DFT results

formula  space group  system  functional  result
geikielite (magnesium titanate)  R-3  (0001) surface, 4.6 Å thick  PBEsol  VBM depth below vacuum 5.00 eV
Ba2SnTiO6  Amm2  neutral O vacancy (next to 1 Sn and 1 Ti), 30-atom cell, from the pure elements  PBE  energy of formation 3.85 eV